Simulation summary

| Crystal | System | Theory | Remark | O 1s XPS binding energy shift (initial-state approximation) referenced to the mean of all O sites in the defect-free film [eV] | O 1s binding energy shift without final-state effects, relative to the same atom in the absence of the defect [eV] |
|---|---|---|---|---|---|
| non-crystalline InGaZnO4 | O atom (bonded to 2 Ga and 1 Zn; 2.53 Å from the defect) at an O vacancy (charge +2; the missing O was bonded to 2 Ga and 1 Zn; nearest metals Zn at 1.8 Å, Ga at 2.2 Å, Ga at 2.3 Å, Zn at 2.9 Å and Zn at 3.4 Å) | r²SCAN | not checked against measurements; a learned potential made the glass; without the cell's charged background, about 0.2 eV higher per unit of positive charge; with the core hole its sign may differ | 0.07 | -0.29 |
| amorphous indium-gallium oxide (1:5 In:Ga) | O atom (of a hydroxyl; neighbours Ga at 1.87 Å (which has 5 O), In at 2.19 Å (5 O); H at 0.978 Å; 0.98 Å from the defect) at interstitial H (charge +1; as a hydroxyl; nearest metals Ga at 2.4 Å, Ga at 2.5 Å, In at 2.7 Å, Ga at 2.8 Å and Ga at 3.0 Å) | r²SCAN | not checked against measurements; a learned potential made the glass; without the cell's charged background, about 0.2 eV higher per unit of positive charge; with the core hole its sign may differ | 0.81 | 1.53 |
| a-InGaZnO (In:Ga:Zn = 2:1:3) | O atom (bonded to 3 In and 1 Zn; 3.08 Å from the defect) at an O vacancy (charge +2; the missing O was bonded to 2 In and 2 Zn; nearest metals Zn at 2.5 Å, Zn at 2.5 Å, In at 2.5 Å, In at 3.0 Å and Zn at 3.1 Å) | r²SCAN | not checked against measurements; a learned potential made the glass; without the cell's charged background, about 0.2 eV higher per unit of positive charge; with the core hole its sign may differ | 0.07 | 0.17 |
| a-InGaZnO (In:Ga:Zn = 1:1:2) | O atom (bonded to 1 In and 3 Zn; 2.91 Å from the defect) at an O vacancy holding one H (charge +1; as H on metal; the missing O was bonded to 2 In and 2 Zn; nearest metals In at 1.9 Å, Zn at 2.5 Å, In at 2.6 Å, Zn at 3.0 Å and Zn at 3.4 Å) | r²SCAN | not checked against measurements; a learned potential made the glass; without the cell's charged background, about 0.2 eV higher per unit of positive charge; with the core hole its sign may differ | 0.40 | 0.39 |